Simulation summary

- VW2CN2(010) slab [Amm2], 4.3-Å-thick slab: PBEsol work function φ 4.40 eV
- VN(11-20) slab [P63mc], 4.5-Å-thick slab: BLYP work function φ 3.37 eV [measured: VN (Fm-3m): work function 2.75 eV (thermionic emission)]
- Ti2Ag, (001) surface slab, thickness ~12 Å, Hf replacing the outermost Ti atoms: r2SCAN work function φ 4.14 eV
- hexagonal close-packed Al(11-20) slab, 5.7-Å-thick slab: PBE work function φ 4.05 eV [measured: Al (Fm-3m): work function 4.08 eV (approximate, electrode metal)]
- TiNiSi2 [Pmmn], (100) surface, 7.7 Å film: PBEsol work function φ 4.65 eV
- TaNbCN [P3m1], (11-20) surface, 6.0 Å film: PBE work function φ 4.18 eV
- HfTe2 [P-3m1], freestanding sheet, thickness of 3 layers: optB88-vdW work function φ 4.98 eV
- Ta2NbGe6 [C222], (001) surface, 20.4 Å film: PBE work function φ 4.37 eV
- BaNi2P2(100) slab [I4/mmm], 7.9-Å-thick slab: vdW-DF-C09 work function φ 3.49 eV
- NiAuSn8(010) slab [C222], 11.4-Å-thick slab: LDA work function φ 4.33 eV
- half-Heusler NbFeSb(110) slab, 8.3-Å-thick slab: r2SCAN work function φ 4.16 eV
- ZrGaH3(001) slab [Cmcm], 10.9-Å-thick slab: LDA work function φ 4.62 eV
- Hf2TiC3(001) slab [Immm], 9.6-Å-thick slab: PBEsol work function φ 3.34 eV
- NbP(110) slab [I41md], 5.9-Å-thick slab: MS2 work function φ 3.81 eV
- Si5C3Ge2 [C2], (100) surface, 3.8 Å film: LDA work function φ 4.98 eV
- Al2Cu [P-3m1], (11-20) surface, 7.1 Å film: r2SCAN+rVV10 work function φ 4.36 eV
- NiFe(001) slab [Pmma], 17.2-Å-thick slab: r2SCAN work function φ 4.60 eV
- PtInSn [Pmmn], (010) surface, 6.8 Å film: PBEsol work function φ 4.47 eV
- MnP-type PdSi(010) slab, 13.8-Å-thick slab: r2SCAN work function φ 4.71 eV
- YNi2Si2 [I4/mmm], (100) surface, 7.9 Å film: PW91 work function φ 4.22 eV
- Ni(001) slab [Fm-3m], 3.5-Å-thick slab: PBE work function φ 5.03 eV [measured: work function 5.22 eV ((001) face)]
- TiVSi4 [P21/m], (010) surface, 7.1 Å film: PBEsol work function φ 4.56 eV
- CoAg(10-10) slab [R-3m], 6.2-Å-thick slab: PBEsol work function φ 4.67 eV
- Hf3As2S3(10-10) slab [P-62m], 18.6-Å-thick slab: PBE work function φ 4.40 eV